crystal & space group & system & functional & remark & result \\
\hline
ilmenite-type MgSnO$_3$ & R$\bar{3}$ & - & r2SCAN & - & electron band mass 0.32 m0 \\
(010)-oriented IrPtSi$_2$ surface & P2$_1$/m & 3.5 Å slab & LDA & - & D(E) averaged from about 0.2 eV below to about 0.2 eV above E$_F$ 0.469 states/eV per atom \\
(100)-oriented AgAl$_3$ surface & C2/m & 4.8 Å slab & EAM (force field) & - & surface energy 1.0 J/m^2 \\
(11$\bar{2}$0)-oriented TiMoC surface & P3m1 & 6.0 Å slab & PBE & doubtful: it includes the strain energy of another functional's geometry & surface energy 3.1 J/m^2 \\